Calculated properties

## aqueous conversion of [In(C2H7NO)(H2O)4]³⁺ (octahedral, singlet, ligand bound by 1 alcohol OH and 1 amine N, protonated at coordinated alcohol O) to [In(C2H7NO)(H2O)5]³⁺ (octahedral, singlet, ligand bound by 1 amine N, protonated at alcohol O), balanced by liquid water; ligand, in any protonation state: ethanolamine
PBE0-D3(BJ)/SMD//B3LYP-D4 with no outer waters results
remark: not checked against measurements
standard Gibbs free energy change at 25 °C: 11.0 kJ mol⁻¹

## the aqueous conversion of [Co(NO3)2(H2O)3] (distorted pentagonal bipyramidal, quartet, ligand bound by 4 O) to [Co(NO3)2(H2O)3] (octahedral, quartet, ligand bound by 3 O), ligand, in any protonation state: nitrate
r2SCAN-D4/SMD//B3LYP-D4 with no outer waters results
remark: not checked against measurements
standard Gibbs free energy change at 25 °C: 5.4 kJ mol⁻¹

## aqueous conversion of [Cu(C10H12N2O8)]²⁻ (distorted octahedral, doublet, ligand bound by 2 amine N and 4 carboxyl O) to [Cu(C10H12N2O8)(H2O)]²⁻ (octahedral, doublet, ligand bound by 2 amine N and 3 carboxyl O), balanced by liquid water; ligand, in any protonation state: ethylenediaminetetraacetate
LC-ωPBE-D3(BJ)/SMD//B3LYP-D4 with no outer waters results
remark: not checked against measurements
standard Gibbs free energy change at 25 °C: 14.7 kJ mol⁻¹

## aqueous conversion of [In(C4H4O6)(H2O)4]⁺ (octahedral, singlet, ligand bound by 1 alcohol O and 1 carboxyl O, protonated at alcohol O and carboxyl O) to [In(C4H5O6)(OH)(H2O)4]⁺ (octahedral, singlet, ligand bound by 1 carboxyl O, protonated at alcohol O ×2 and carboxyl O), balanced by liquid water; ligand, in any protonation state: L-tartrate
ωB97M-V/SMD//B3LYP-D4 with 12 explicit outer waters and a learned potential's vibrations results
remark: not checked against measurements; unsure by about 10 kJ/mol
standard Gibbs free energy change at 25 °C: 18.0 kJ mol⁻¹

## aqueous conversion of [Sn(OH)(H2O)3]⁺ (distorted seesaw, singlet) to [Sn(OH)(H2O)4]⁺ (square pyramidal, singlet), liquid water as the balancing species
LC-ωPBE-D3(BJ)/SMD//B3LYP-D4 with no outer waters results
remark: not checked against measurements
standard Gibbs free energy change at 25 °C: 13.6 kJ mol⁻¹

## the aqueous conversion of [HfCl4(H2O)2] (octahedral, singlet) to [HfCl4(H2O)3] (pentagonal bipyramidal, singlet), balanced by liquid water
ωB97M-V/SMD//B3LYP-D4 with no outer waters results
remark: not checked against measurements
standard Gibbs free energy change at 25 °C: 12.7 kJ mol⁻¹

## the aqueous conversion of [Ti(C6H5O7)(OH)(H2O)2] (distorted octahedral, singlet, ligand bound by 1 alcohol O and 2 carboxyl O, protonated at carboxyl O) to [Ti(C6H6O7)(OH)2(H2O)2] (octahedral, singlet, ligand bound by 1 alcohol O and 1 carboxyl O, protonated at carboxyl O ×2), balanced by liquid water; ligand, in any protonation state: citrate
r2SCAN-D4/SMD//B3LYP-D4 with no outer waters results
remark: not checked against measurements
standard Gibbs free energy change at 25 °C: 14.5 kJ mol⁻¹

## aqueous conversion of [Sn(NH3)(H2O)5]²⁺ (distorted pentagonal pyramidal, singlet) to [Sn(NH3)(H2O)3]²⁺ (seesaw, singlet), liquid water as the balancing species
LC-ωPBE-D3(BJ)/SMD//B3LYP-D4 with no outer waters results
remark: not checked against measurements
standard Gibbs free energy change at 25 °C: -13.4 kJ mol⁻¹

## aqueous conversion of [TeCl(OH)3(H2O)2] (distorted octahedral, singlet) to [TeCl(OH)3(H2O)] (square pyramidal, singlet), liquid water as the balancing species
PBE0-D3(BJ)/SMD//B3LYP-D4 with no outer waters results
remark: not checked against measurements
standard Gibbs free energy change at 25 °C: -10.3 kJ mol⁻¹

## aqueous conversion of [Ge(OH)(H2O)3]⁺ (seesaw, singlet) to [Ge(OH)(H2O)2]⁺ (trigonal pyramidal, singlet), liquid water as the balancing species
ωB97M-V/SMD//B3LYP-D4 with no outer waters results
remark: not checked against measurements
standard Gibbs free energy change at 25 °C: -7.7 kJ mol⁻¹

## aqueous conversion of [SrCl(OH)(H2O)5] (distorted pentagonal bipyramidal, singlet) to [SrCl(OH)(H2O)4] (octahedral, singlet), liquid water as the balancing species
ωB97M-V/SMD//B3LYP-D4 with no outer waters results
remark: not checked against measurements
standard Gibbs free energy change at 25 °C: -4.8 kJ mol⁻¹

## aqueous conversion of [Pb(HPO4)(H2O)3] (seesaw, singlet, ligand bound by 1 phosphoryl O, protonated at phosphoryl O) to [Pb(HPO4)(H2O)4] (square pyramidal, singlet, ligand bound by 1 phosphoryl O, protonated at phosphoryl O), balanced by liquid water; ligand, in any protonation state: phosphate
ωB97M-V/SMD//B3LYP-D4 with 12 explicit outer waters and a learned potential's vibrations results
remark: not checked against measurements; unsure by about 10 kJ/mol
standard Gibbs free energy change at 25 °C: 5.0 kJ mol⁻¹

## the aqueous conversion of [Cu(C2H3O2)(H2O)] (linear, singlet, ligand bound by 1 carboxyl O) to [Cu(C2H3O2)(H2O)2] (T-shaped, singlet, ligand bound by 1 carboxyl O), balanced by liquid water; ligand, in any protonation state: acetate
LC-ωPBE-D3(BJ)/SMD//B3LYP-D4 with no outer waters results
remark: not checked against measurements
standard Gibbs free energy change at 25 °C: 8.1 kJ mol⁻¹

## aqueous conversion of [Ta(SO3)(OH)3(H2O)] (distorted octahedral, singlet, ligand bound by 2 O) to [Ta(HSO3)(OH)4(H2O)] (octahedral, singlet, ligand bound by 1 O, protonated at O), balanced by liquid water; ligand, in any protonation state: sulfite
r2SCAN-D4/SMD//B3LYP-D4 with no outer waters results
remark: not checked against measurements
standard Gibbs free energy change at 25 °C: 14.7 kJ mol⁻¹

## the aqueous conversion of [Hf(SO4)(H2O)7]²⁺ (square antiprismatic, singlet, ligand bound by 1 sulfuryl O) to [Hf(SO4)(H2O)6]²⁺ (dodecahedral, singlet, ligand bound by 2 sulfuryl O), balanced by liquid water; ligand, in any protonation state: sulfate
LC-ωPBE-D3(BJ)/SMD//B3LYP-D4 with no outer waters results
remark: not checked against measurements
standard Gibbs free energy change at 25 °C: -14.8 kJ mol⁻¹

## aqueous conversion of [Ni(HO2)2(H2O)4] (octahedral, triplet, ligand bound by 2 O, protonated at O ×2) to [Ni(HO2)(H2O2)(OH)(H2O)3] (octahedral, triplet, ligand bound by 2 OH, protonated at O and coordinated O ×2), balanced by liquid water; ligand, in any protonation state: peroxide
LC-ωPBE-D3(BJ)/SMD//B3LYP-D4 with no outer waters results
remark: not checked against measurements
standard Gibbs free energy change at 25 °C: 4.6 kJ mol⁻¹

## aqueous conversion of [Hf(C4H3O6)(OH)(H2O)4] (square antiprismatic, singlet, ligand bound by 1 alcohol O and 2 carboxyl O, protonated at alcohol O) to [Hf(C4H4O6)(OH)2(H2O)2] (pentagonal bipyramidal, singlet, ligand bound by 1 alcohol OH and 2 carboxyl O, protonated at alcohol O and coordinated alcohol O), balanced by liquid water; ligand, in any protonation state: L-tartrate
ωB97M-V/SMD//B3LYP-D4 with 12 explicit outer waters and a learned potential's vibrations results
remark: not checked against measurements; unsure by about 10 kJ/mol
standard Gibbs free energy change at 25 °C: 9.0 kJ mol⁻¹

## aqueous conversion of [NbOCl2(OH)2(H2O)]⁻ (distorted octahedral, singlet) to [NbOCl2(OH)2]⁻ (square pyramidal, singlet), liquid water as the balancing species
r2SCAN-D4/SMD//B3LYP-D4 with no outer waters results
remark: not checked against measurements
standard Gibbs free energy change at 25 °C: 8.3 kJ mol⁻¹

## aqueous conversion of [Fe(C3H11N2)(OH)(H2O)4]³⁺ (octahedral, sextet, ligand bound by 1 amine N, protonated at amine N) to [Fe(C3H11N2)(OH)(H2O)3]³⁺ (trigonal bipyramidal, sextet, ligand bound by 1 amine N, protonated at amine N), balanced by liquid water; ligand, in any protonation state: 1,3-diaminopropane
LC-ωPBE-D3(BJ)/SMD//B3LYP-D4 with no outer waters results
remark: not checked against measurements
standard Gibbs free energy change at 25 °C: 19.9 kJ mol⁻¹

## aqueous conversion of [Fe(NH3)3(OH)(H2O)2]²⁺ (octahedral, sextet) to [Fe(NH3)3(OH)(H2O)2]²⁺ (octahedral, doublet)
LC-ωPBE-D3(BJ)/SMD//B3LYP-D4 with no outer waters results
remark: not checked against measurements
standard Gibbs free energy change at 25 °C: 29.3 kJ mol⁻¹

## aqueous conversion of [Cu(C6H6O7)(H2O)3] (octahedral, doublet, ligand bound by 1 alcohol OH and 2 carboxyl O, protonated at carboxyl O and coordinated alcohol O) to [Cu(C6H6O7)(H2O)2] (square pyramidal, doublet, ligand bound by 1 alcohol O and 2 carboxyl O, protonated at carboxyl O ×2), balanced by liquid water; ligand, in any protonation state: citrate
LC-ωPBE-D3(BJ)/SMD//B3LYP-D4 with no outer waters results
remark: not checked against measurements
standard Gibbs free energy change at 25 °C: -4.0 kJ mol⁻¹

## aqueous conversion of [La(HO2)(OH)(H2O)6]⁺ (distorted capped square antiprismatic, singlet, ligand bound by 1 O and 1 OH, protonated at coordinated O) to [La(HO2)(OH)(H2O)5]⁺ (square antiprismatic, singlet, ligand bound by 1 O and 1 OH, protonated at coordinated O), balanced by liquid water; ligand, in any protonation state: peroxide
PBE0-D3(BJ)/SMD//B3LYP-D4 with no outer waters results
remark: not checked against measurements
standard Gibbs free energy change at 25 °C: -7.1 kJ mol⁻¹

## aqueous conversion of [Ti(H2NSO3)(OH)3(H2O)2] (distorted octahedral, singlet, ligand bound by 1 amide N) to [Ti(H2NSO3)(OH)3(H2O)2] (octahedral, singlet, ligand bound by 1 sulfuryl O), ligand, in any protonation state: sulfamate
r2SCAN-D4/SMD//B3LYP-D4 with no outer waters results
remark: not checked against measurements
standard Gibbs free energy change at 25 °C: -9.9 kJ mol⁻¹

## aqueous conversion of [Cu(NO3)2(H2O)2]⁻ (tetrahedral, singlet, ligand bound by 2 O) to [Cu(NO3)2(H2O)]⁻ (T-shaped, singlet, ligand bound by 2 O), balanced by liquid water; ligand, in any protonation state: nitrate
PBE0-D3(BJ)/SMD//B3LYP-D4 with no outer waters results
remark: not checked against measurements
standard Gibbs free energy change at 25 °C: -6.4 kJ mol⁻¹